{"formula": "adsorbed CHC on Ir(100)", "xc": "rev-vdW-DF2", "remark": "this method missed its lab check", "ΔE_f [CH4(g)/H2(g) reference] [eV]": 1.64}
{"formula": "gaseous TeCl(OSiMe3)", "case": "name: chloro(trimethylsiloxo)tellurium", "xc": "binary-encounter-Bethe (BEB) theory on G0W0 levels//ωB97X-D3(BJ)", "remark": "not checked against measurements", "electron-impact ionisation rate coefficient for Maxwellian electrons at kT = 2 eV [m³/s]": 8.3e-16, "electron-impact ionisation rate coefficient for Maxwellian electrons at kT = 3 eV [m³/s]": 5.8e-15, "electron-impact ionisation rate coefficient for Maxwellian electrons at kT = 5 eV [m³/s]": 3.5e-14, "electron-impact ionisation rate coefficient for Maxwellian electrons at kT = 10 eV [m³/s]": 1.7e-13}
{"formula": "amorphous In-Zn oxide (In:Zn = 1:2)", "case": "O atom (bonded to 2 In and 2 Zn at 1.98 to 2.35 Å), defect-free, quenched sample 3", "xc": "r2SCAN", "remark": "such values missed their lab check; a learned potential made the glass", "¹⁷O quadrupolar coupling constant C_Q [MHz]": 2.47, "η_Q": 0.85}
{"formula": "amorphous In-Ga-Zn oxide (In:Ga:Zn = 5:1:6)", "case": "O atom (bonded to 3 In and 1 Zn; 3.26 Å from the defect) at interstitial H (charge -1; as a hydroxyl; nearest metals Zn at 2.4 Å, Zn at 2.4 Å, Zn at 2.4 Å, Ga at 2.6 Å and In at 2.7 Å)", "xc": "LAK on r2SCAN geometries", "remark": "such values missed their lab check; a learned potential made the glass; it may ionize in a larger cell; metals trap two of the electrons, and in HSE06 such forms are almost never as stable as charge +1; includes a lasting rearrangement of the glass", "¹⁷O quadrupolar coupling constant C_Q [MHz]": 2.84}